First-principles data

formula, space group, system, method, remark, result
bixbyite indium oxide, -, "substitutional copper impurity at the indium site, In site in a shell of 6 O, mean radius 2.19 Å, charge states 0 and -1 with net moments of 2 μB and 1 μB respectively, the 0 state being metastable", HISS, "such barriers missed their lab check, and real ones can be far lower", "classical thermal barrier for electron capture from the 1D configuration-coordinate model, starting charge state 0 0.21 eV; E_b (Marcus), electron capture, q = 0 0.28 eV"
α-Al2O3, R-3c, "interstitial Ir, net spin 0 μB at charge +3 and 1 μB at charge +2, in a metastable form at charge +2", DD-r²SCAN, the same atoms are lower as another defect, (3+/2+) charge transition level above the VBM 5.56 eV; (3+/2+) charge transition level below the CBM 4.59 eV
LiNbO3-type lithium tantalate, -, arsenic interstitial, hybrid DFT (HSE06), a lower state may be missing; an unsure finite-size correction; the host's gap is unsure; the guest may have taken a host atom's site; this method missed its lab check, (5+/3+) charge transition level above the VBM 2.75 eV; (5+/3+) charge transition level below the CBM 2.74 eV
SiI3N(C(CH3)(NCH3))(CH3) adsorbed on Ru/Si-terminated CsCl-type RuSi(110), -, -, optB88-vdW//rev-vdW-DF2, "the same calculation in rev-vdW-DF2 missed its lab check on binding energies; a lower, chelated state may have been missed", Gibbs free energy change on adsorption (harmonic) at 200 °C and 10 Pa 0.42 eV; Gibbs free energy change on adsorption (harmonic) at 300 °C and 10 Pa 0.76 eV; Gibbs free energy change on adsorption (harmonic) at 400 °C and 10 Pa 1.09 eV
amorphous In-Ga-Zn oxide (In:Ga:Zn = 1:2:1), -, "Zn atom (with a share of the trapped electrons; neighbours O at 1.94, 1.96 and 2.12 Å; nearest metal In at 2.57 Å; 2.65 Å from the defect) at interstitial H (charge -1; as a hydroxyl; nearest metals Ga at 2.5 Å, Ga at 2.6 Å, Zn at 2.6 Å, In at 2.8 Å and Ga at 2.8 Å)", HSE06 on r²SCAN geometries, "such values missed their lab check; a learned potential made the glass; it may ionize in a larger cell; metals trap two of the electrons, and in HSE06 such forms are almost never as stable as charge +1; the sign means little, as η is near 1", ⁶⁷Zn C_Q 14.6 MHz; quadrupolar asymmetry 0.98
reaction Me-amd* → CH3NC(CH2)NCH3* + H* on Ru(10-11), -, "Me-amd: N,N'-dimethylacetamidinate", rev-vdW-DF2, -, stretched C-H bond length in the TS geometry (bond breaking) 1.42 Å; magnitude of the imaginary frequency at the transition state in the rigid-slab approximation 716 cm-1; net Bader charge of the adsorbate at the transition state -0.77 e; ΔZPE‡ (forward) -0.17 eV
silicon (Si), No. 194, "Pb substituting for Si at the I3-type (T2) stacking fault on the (0001) plane, charge state 0", PBEsol on rescaled r²SCAN geometries (VASP), not checked against measurements, segregation energy at the site closest to the fault plane (negative = bound) 0.003 eV
single Cu adatom on suspended graphene containing a triple vacancy, -, -, r²SCAN+rVV10, "not checked against measurements; the atom falls into the opening, which then holds it; leaving the opening costs more", activation energy for penetration of the sheet from the site where it lands 0.00 eV
"H-transfer step from adsorbed CH3N(CH)CH3 to the W(110) surface, CH3N(CH)CH3* → CH3N(C)CH3* + H*", -, -, optB88-vdW//rev-vdW-DF2, the same calculation in rev-vdW-DF2 missed its lab check, transition-state energy relative to the adsorbed reactant 0.40 eV
4H-SiC, P63mc, "Sr on Si's site, on the 2a site with 4 C neighbours at a mean 1.88 Å", DD-RSH-CAM, -, zero-phonon energy for hole capture at a centre of charge -2 1.95 eV; relaxation energy for hole capture in charge state -2 0.43 eV; avg. phonon energy (h⁺ capture at q = -2) 66 meV; Huang–Rhys factor (lower bound) for hole capture in the -2 charge state 6.6; classical NMP hole-capture barrier (initial charge state -2) 1.33 eV; vertical emission energy for radiative hole capture by the -2 state 1.52 eV
rutile polymorph of TiO2, -, "(110) film strained 50% of the way to the lattice of SnO2, space group Ima2, the ideal rutile cell's axes a ≤ b", DFT-PBEsol, the same calculation in PBEsol on the r2SCAN+rVV10 structure missed its lab check; its symmetry isn't settled, optical relative permittivity parallel to a 7.01; ion-clamped dielectric constant along b 7.01; electronic (ion-clamped) permittivity along c 7.44
TS for inward diffusion of H at Rh(111), -, "hydrogen coverage 1.8 nm⁻², connecting the most favorable sites at most 2.15 Å and 2.15–4.3 Å beneath the surface", rev-vdW-DF2, -, smaller of the two hydrogen normal-mode frequencies transverse to the reaction path with the host immobilized 1641 cm-1; larger of the two hydrogen normal-mode frequencies transverse to the reaction path with the host immobilized 1643 cm-1